At the DFT-r2SCAN level, Pd$_{3}$NiAu$_{2}$ in #123 (ferromagnetic (100) planes stacked antiferromagnetically) shows a density of states within about 0.4 eV of the Fermi level of 0.818 states/eV per atom and a largest spin moment on one atom of 1.052 μB.

At the DFT (LDA) level, Ta2Sn3Te10 in P-3m1 (+3% biaxial strain in the (0001) plane, other dimensions held) shows a density of states within about 0.4 eV of the Fermi level of 0.609 states/eV per atom.

At the optB86b-vdW level, MnW$_{5}$ in #65 (treated as non-magnetic) shows a density of states within about 0.4 eV of the Fermi level of 0.915 states/eV per atom.

At the DFT-HSE06 level, Fe$_{13}$Ge$_{3}$ in #221 (under biaxial strain of +1.5% in the (001) plane) shows a density of states within about 0.4 eV of the Fermi level of 0.320 states/eV per atom, a spin polarisation near the Fermi level of -26.32 % and a largest spin moment on one atom of 3.043 μB.

At the r2SCAN+rVV10 level, NbCo$_{6}$Ti$_{5}$ in #65 shows a density of states within about 0.4 eV of the Fermi level of 0.658 states/eV per atom, a spin polarisation near the Fermi level of 66.99 % and a largest spin moment on one atom of 1.440 μB.

At the HSE06+D3(BJ) level, C6H12AgN2O8 in P-1 (at 8 GPa) (remark: doubtful: the average over energy may be far from the value at the Fermi level itself, and can even change the other way) shows a density of states within about 0.4 eV of the Fermi level of 0.093 states/eV per atom.

At the DFT-r2SCAN level, Mo$_{3}$Pt$_{12}$Al in #123 (using the Cr$_{3}$Pt$_{12}$Al cell parameters) shows a density of states within about 0.4 eV of the Fermi level of 0.711 states/eV per atom, a spin polarisation near the Fermi level of 41.25 % and a largest spin moment on one atom of 1.759 μB.

According to r2SCAN+rVV10+SOC, TaCu$_{3}$Al$_{2}$ in #194 has a density of states within about 0.4 eV of the Fermi level of 0.331 states/eV per atom.

At the DFT-r2SCAN level, Cd$_{5}$HgO$_{6}$ in #12 (under biaxial strain of +0.8% in the (001) plane) shows a density of states within about 0.4 eV of the Fermi level of 0.251 states/eV per atom, an energy relative to the unstrained cell of 1.002 meV/atom and a mean in-plane stress, positive in tension of 1.549 GPa.

According to DFT-r2SCAN, HfTi$_{4}$N in #15 has a density of states within about 0.4 eV of the Fermi level of 0.825 states/eV per atom.

According to DFT-HSE06, Ti6C3N2 in C2/m (-2% biaxial strain in the (010) plane) has a density of states within about 0.4 eV of the Fermi level of 0.265 states/eV per atom.

At the DFT-PBEsol level, TaNb3N4 in P21/m shows a density of states within about 0.4 eV of the Fermi level of 0.387 states/eV per atom.

According to HLE17, Sc$_{7}$BiO$_{4}$Se$_{8}$ in #107 (using the Sc$_{7}$BiO$_{4}$S$_{8}$ cell parameters) (remark: doubtful: the average over energy may be far from the value at the Fermi level itself, and can even change the other way) has a density of states within about 0.4 eV of the Fermi level of 0.228 states/eV per atom.

At the rSCAN level, Fe$_{3}$PtNi$_{2}$ in #51 shows a density of states within about 0.4 eV of the Fermi level of 0.589 states/eV per atom, a spin polarisation near the Fermi level of -53.45 % and a largest spin moment on one atom of 3.056 μB.

At the DFT-PBEsol level, Eu$_{2}$Rh$_{2}$Al$_{8}$SiGe$_{3}$ in #107 shows a density of states within about 0.4 eV of the Fermi level of 0.635 states/eV per atom, a spin polarisation near the Fermi level of 63.44 % and a largest spin moment on one atom of 6.518 μB.

At the OFR2 level, Mg$_{2}$AgAu$_{3}$Hg$_{10}$ in #8 shows a density of states within about 0.4 eV of the Fermi level of 0.314 states/eV per atom.